Calculated properties

At the r2SCAN+rVV10 level, CsCl-type LiPd in Pm-3m shows a mass density of 7.38 g/cc, an energy above the convex hull of competing phases of 21 meV atom⁻¹, a cohesive energy of 3.39 eV/atom and a total density of states (TDOS) at E$_{F}$ of 0.31 per eV per atom. At the r2SCAN meta-GGA level, LaPrMg4 in P4/nmm shows a mass density of 3.78 g/cc, an energy above the convex hull of competing phases of 17 meV atom⁻¹ and a total density of states (TDOS) at E$_{F}$ of 0.59 per eV per atom. At the r2SCAN meta-GGA level, BaGaSnF7 in P-1 shows a mass density of 5.04 g/cc, an energy above the convex hull of competing phases of 13 meV atom⁻¹ and a cohesive energy of 4.61 eV/atom. According to r2SCAN meta-GGA, the cesium beryllium titanium oxide Cs$_{2}$BeTiO$_{4}$ in F-43m has a mass density of 4.92 g/cc, an energy above the convex hull of competing phases of 44 meV atom⁻¹ and a cohesive energy of 5.32 eV/atom. According to r2SCAN meta-GGA, the barium lanthanum copper oxide BaLaCuO$_{4}$ in I4mm has a mass density of 6.83 g/cc, an energy above the convex hull of competing phases of 21 meV atom⁻¹ and a cohesive energy of 5.46 eV/atom. According to r2SCAN+rVV10, the sodium copper oxide NaCuO$_{2}$ in C2/m has a mass density of 4.45 g/cc, an energy above the convex hull of competing phases of -88 meV atom⁻¹ and a cohesive energy of 3.92 eV/atom. According to DFT (PBE), intermetallic Co$_{2}$NiGa$_{3}$ in P-3m1 has a mass density of 8.75 g/cc, an energy above the convex hull of competing phases of 29 meV atom⁻¹, a cohesive energy of 4.05 eV/atom and a total density of states (TDOS) at E$_{F}$ of 0.39 per eV per atom. At the r2SCAN meta-GGA level, C11H6O10 in P21/c shows a mass density of 1.55 g/cc, an energy above the convex hull of competing phases of 91 meV atom⁻¹ and a cohesive energy of 5.46 eV/atom. At the vdW-DF3-opt2 level, HgAl2Te4 in I-4 shows a mass density of 5.63 g/cc and an energy above the convex hull of competing phases of -29 meV atom⁻¹. Measurements on it find a density of 5.7 g/cm³. According to r2SCAN+rVV10, the yttrium gallium fluoride YGaF$_{6}$ in R-3 has a mass density of 4.15 g/cc, an energy above the convex hull of competing phases of 61 meV atom⁻¹ and a cohesive energy of 5.27 eV/atom. According to r2SCAN+rVV10, Sr2Pb5O12 in C2/m has a mass density of 7.35 g/cc, an energy above the convex hull of competing phases of 102 meV atom⁻¹ and a cohesive energy of 4.27 eV/atom. According to DFT (PBEsol), hexagonal Sn$_{5}$Ti$_{6}$ has a mass density of 7.09 g/cc and a total density of states (TDOS) at E$_{F}$ of 1.01 per eV per atom. According to r2SCAN+rVV10, the cesium zirconium nitride CsZr$_{4}$N$_{5}$ in R-3m has a mass density of 6.71 g/cc, an energy above the convex hull of competing phases of 15 meV atom⁻¹, a cohesive energy of 6.57 eV/atom and a total density of states (TDOS) at E$_{F}$ of 0.20 per eV per atom. According to r2SCAN+rVV10, Cs3BiCl6 in P21/c has a mass density of 3.60 g/cc, an energy above the convex hull of competing phases of 34 meV atom⁻¹ and a cohesive energy of 3.22 eV/atom. When Cs3BiCl6 (C2/c) is measured, the density is 3.64 g/cm³ (298 K). According to r2SCAN meta-GGA, NiSi$_{3}$As in P3m1 has a mass density of 4.12 g/cc, an energy above the convex hull of competing phases of 30 meV atom⁻¹, a cohesive energy of 4.54 eV/atom and a total density of states (TDOS) at E$_{F}$ of 0.12 per eV per atom. At the r2SCAN+rVV10 level, Li2PbF6 in P42/mnm shows a mass density of 5.33 g/cc, an energy above the convex hull of competing phases of 21 meV atom⁻¹ and a cohesive energy of 3.92 eV/atom. At the r2SCAN meta-GGA level, InCa$_{6}$AsO$_{2}$ in Fm-3m shows a mass density of 3.55 g/cc, a cohesive energy of 4.12 eV/atom and a total density of states (TDOS) at E$_{F}$ of 0.01 per eV per atom. According to r2SCAN+rVV10, the cesium beryllium aluminum sulfide CsBe$_{2}$AlS$_{4}$ in Ima2 has a mass density of 2.55 g/cc, an energy above the convex hull of competing phases of 78 meV atom⁻¹ and a cohesive energy of 4.40 eV/atom. According to r2SCAN meta-GGA, the sodium barium silver hydride Na$_{2}$BaAgH$_{5}$ in I4/mcm has a mass density of 3.74 g/cc and a cohesive energy of 2.42 eV/atom. According to DFT-LDA, intermetallic WIr$_{2}$ in Pnma has a mass density of 22.08 g/cc and a total density of states (TDOS) at E$_{F}$ of 0.29 per eV per atom. At the r2SCAN meta-GGA level, intermetallic Y$_{2}$MgNiCd in Cmcm shows a mass density of 5.34 g/cc, an energy above the convex hull of competing phases of 59 meV atom⁻¹, a cohesive energy of 3.41 eV/atom and a total density of states (TDOS) at E$_{F}$ of 0.44 per eV per atom. At the r2SCAN+rVV10 level, the sodium beryllium hydride Na$_{2}$BeH$_{4}$ in P2$_{1}$/m shows a mass density of 1.23 g/cc, an energy above the convex hull of competing phases of 9 meV atom⁻¹ and a cohesive energy of 2.52 eV/atom. At the r2SCAN+rVV10 level, LuBN$_{2}$ in R-3m shows a mass density of 6.77 g/cc, an energy above the convex hull of competing phases of 159 meV atom⁻¹ and a cohesive energy of 6.74 eV/atom. According to r2SCAN+rVV10, defect chalcopyrite CdGa2S4 in I-4 has a mass density of 4.03 g/cc, an energy above the convex hull of competing phases of -30 meV atom⁻¹ and a cohesive energy of 3.66 eV/atom. In the lab, it shows a density of 4.03 g/cm³ (defect chalcopyrite). According to r2SCAN meta-GGA, the thorium gold nitride ThAu$_{3}$N in P4/nmm has a mass density of 14.19 g/cc, an energy above the convex hull of competing phases of 17 meV atom⁻¹, a cohesive energy of 5.04 eV/atom and a total density of states (TDOS) at E$_{F}$ of 0.21 per eV per atom. According to r2SCAN meta-GGA, intermetallic Nd$_{3}$Sc$_{4}$Mg$_{13}$ in P4mm has a mass density of 3.11 g/cc, an energy above the convex hull of competing phases of 25 meV atom⁻¹ and a total density of states (TDOS) at E$_{F}$ of 0.56 per eV per atom. At the r2SCAN meta-GGA level, the lanthanum silicide LaSi in Cmcm shows a mass density of 5.35 g/cc, a cohesive energy of 5.11 eV/atom and a total density of states (TDOS) at E$_{F}$ of 0.462 per eV per atom. In experiments on LaSi (Pnma), the density is 5.43 g/cm³ (X-ray). At the r2SCAN meta-GGA level, the lithium aluminum tantalum oxide Li$_{7}$AlTa$_{2}$O$_{10}$ in P-1 shows a mass density of 5.59 g/cc, an energy above the convex hull of competing phases of 13 meV atom⁻¹ and a cohesive energy of 5.70 eV/atom. At the r2SCAN meta-GGA level, the yttrium aluminum silicide Y$_{2}$AlSi$_{2}$ in Immm shows a mass density of 4.26 g/cc, an energy above the convex hull of competing phases of -13 meV atom⁻¹ and a total density of states (TDOS) at E$_{F}$ of 0.45 per eV per atom. According to r2SCAN meta-GGA, Sr3MgNb2O9 in P-3c1 has a mass density of 5.34 g/cc, an energy above the convex hull of competing phases of -46 meV atom⁻¹ and a cohesive energy of 6.25 eV/atom. In experiments on Sr3MgNb2O9 (perovskite), the density is 5.378 g/cm³ (theoretical density from lattice constants). At the r2SCAN meta-GGA level, Ca5S3Cl4 in C2/m shows a mass density of 2.22 g/cc, an energy above the convex hull of competing phases of 43 meV atom⁻¹ and a cohesive energy of 4.60 eV/atom. At the r2SCAN meta-GGA level, NaMgVO4 in R-3 shows a mass density of 2.80 g/cc, an energy above the convex hull of competing phases of 9 meV atom⁻¹ and a cohesive energy of 5.35 eV/atom.